DFT results

r²SCAN+rVV10 predicts that one HF molecule in amorphous SiO2 with one OH group to six Si (modelled as Si36O75H6) (at one cell's lowest site, centred 2.38 Å from the nearest atom of the undisturbed glass, closest contact H to O 1.56 Å) (remark: not checked against measurements; the glass is a bond-switching model) has a binding energy of the dissolved species in the host (free gas as zero, negative if bound) of -0.77 eV and a ZPE correction to the solution energy of 0.08 eV. r2SCAN gives Ru_i in TiSi2 [#70] (remark: not checked against measurements) a heat of solution of Ru from bulk ruthenium of 2.26 eV. r2SCAN gives Mn_Si in CoSi2 [#225] (rich limits set by the pure elements or spontaneous vacancies, ignoring other compounds) (remark: not checked against measurements) a heat of solution of bulk manganese at the Co-rich limit of 0.18 eV and a heat of solution of bulk manganese at the Si-rich limit of 0.80 eV. RPBE on rescaled r²SCAN geometries predicts that O bound to the Pd vacancy in Pd2Si [#189] (the lowest of the inequivalent Pd sites, O next to 2 Si, including the vacancy's formation, O taken from H2O with release of H2, removed Pd referred to the pure element) (remark: not checked against measurements; the whole cell distorts, so it may depend much on the cell's size) has an E_sol (no ZPE) of 2.60 eV and a solution energy including r2SCAN zero-point energy of 2.39 eV. r2SCAN predicts that Ru_Nb in Nb2N [#162] (rich limits set by the pure elements or spontaneous vacancies, ignoring other compounds) (remark: not checked against measurements) has a heat of solution of bulk ruthenium at the Nb-rich limit of 2.16 eV and a heat of solution of bulk ruthenium at the N-rich limit of 0.58 eV. PBE0-D3(BJ) on r²SCAN+rVV10 geometries gives one He atom in amorphous HfAl2O5 (at one cell's lowest site, centred 2.44 Å from the nearest atom of the undisturbed glass, closest contact He to O 2.51 Å) (remark: not checked against measurements; a learned potential made the glass) a binding energy of the dissolved species in the host (free gas as zero, negative if bound) of 0.14 eV. PBEsol on r²SCAN geometries gives rhodium interstitial in amorphous Mo2C (relaxed from the largest voids, mean over sites) (remark: not checked against measurements; a learned potential made the glass) a formation energy with μ_Rh = E(bulk Rh) of 0.68 eV. PBEsol on rescaled r²SCAN geometries predicts that interstitial O in Ni2Al3 [P-3m1] (most stable site, O next to 4 Al, host Ni displaced off the lattice sites, O taken from H2O with release of H2) (remark: not checked against measurements) has an E_sol (no ZPE) of 0.12 eV and a solution energy including r2SCAN zero-point energy of -0.11 eV. rev-vdW-DF2 on r²SCAN+rVV10 geometries gives one H2 molecule in Al3O3N (amorphous) (at one cell's lowest site, centred 2.27 Å from the nearest atom of the undisturbed glass, closest contact H to O 2.07 Å) (remark: not checked against measurements; a learned potential made the glass; for the intact gas, which may also react with the glass) a binding energy of the dissolved species in the host (free gas as zero, negative if bound) of 0.44 eV. optB86b-vdW on r²SCAN geometries predicts that Al_i in Ta2N [#162] (remark: not checked against measurements; it pushes an atom of N off its site) has a heat of solution of Al from bulk aluminum of 6.03 eV. r2SCAN gives interstitial F in TiN [Fm-3m] (most stable site, F next to 4 Ti and 4 N, F taken from HF with release of H2) (remark: not checked against measurements) an E_sol (no ZPE) of 5.15 eV and an E_sol (with ZPE) of 5.14 eV. RPBE on r²SCAN geometries predicts that Al_i in NiSi [#62] (remark: not checked against measurements; it pushes an atom of Ni off its site) has a heat of solution of Al from bulk aluminum of 2.06 eV. r²SCAN+rVV10 on r²SCAN geometries predicts that ruthenium interstitial in amorphous Zn2SiO4 (charge +3, Fermi level at mid-gap, mean over cells' lowest sites) (remark: not checked against measurements; a learned potential made the glass) has a formation energy with μ_Ru = E(bulk Ru) of 2.22 eV and a solution energy relative to a free Ru atom of -4.45 eV. optB86b-vdW on r²SCAN geometries predicts that Co_i in ZrN [#225] (remark: not checked against measurements) has a heat of solution of Co from bulk cobalt of 5.80 eV. PBEsol on r²SCAN geometries predicts that an extra Ru atom in amorphous Zr2Al2O7 (charge +3, Fermi level at mid-gap, mean over cells' lowest sites) (remark: not checked against measurements; a learned potential made the glass) has a formation energy with μ_Ru = E(bulk Ru) of 3.04 eV and a solution energy relative to a free Ru atom of -4.73 eV. r2SCAN predicts that interstitial Ru in Zr [P63/mmc] (remark: not checked against measurements) has a heat of solution of Ru from bulk ruthenium of 0.72 eV. optB86b-vdW on r²SCAN geometries gives Ge_Sc in Al3Sc [#221] (remark: not checked against measurements) a heat of solution of germanium (references: bulk Ge and bulk Sc) of 3.15 eV. r²SCAN+rVV10 on rescaled r²SCAN geometries predicts that P_i in IrAl [#221] (most stable site, P next to 2 Al and 4 Ir, P taken from PH3 with release of H2) (remark: not checked against measurements; the real crystal is probably full of vacancies, unlike this ideal one; the small cell strains the interstitial, raising its energy) has an E_sol (no ZPE) of 6.89 eV and a solution energy including r2SCAN zero-point energy of 6.73 eV. PBEsol on r²SCAN geometries predicts that copper interstitial in amorphous Si3N4 (charge -1, Fermi level at mid-gap, mean over cells' lowest sites) (remark: not checked against measurements; a learned potential made the glass; the guest binds to a flaw of the glass in some cells) has a formation energy with μ_Cu = E(bulk Cu) of 1.55 eV and a solution energy relative to a free Cu atom of -2.53 eV. HSE06 on r²SCAN geometries gives zinc interstitial in amorphous SiO2 (charge +1, Fermi level at mid-gap, mean over cells' lowest sites) (remark: not checked against measurements; a learned potential made the glass) a solution energy relative to a free Zn atom of 0.69 eV. PBEsol on r²SCAN geometries gives W_Ta in Ta2C [#164] (remark: not checked against measurements) a heat of solution of tungsten (references: bulk W and bulk Ta) of 0.74 eV. r2SCAN gives amorphous SiO2 (densified) containing one interstitial Cu atom (charge -1, Fermi level at mid-gap, mean over cells' lowest sites) (remark: not checked against measurements; the glass is a bond-switching model) a formation energy with μ_Cu = E(bulk Cu) of 3.92 eV and a solution energy relative to a free Cu atom of 0.02 eV. RPBE on rescaled r²SCAN geometries predicts that H_i in Mo3Si [#223] (most stable site, H taken from H2 gas) (remark: not checked against measurements) has an E_sol (no ZPE) of 1.10 eV and a solution energy including r2SCAN zero-point energy of 1.24 eV. PBEsol on r²SCAN geometries gives Co_W in WC [#187] (rich limits set by the pure elements or spontaneous vacancies, ignoring other compounds) (remark: not checked against measurements) a heat of solution of bulk cobalt at the W-rich limit of 2.69 eV and a heat of solution of bulk cobalt at the C-rich limit of 2.20 eV.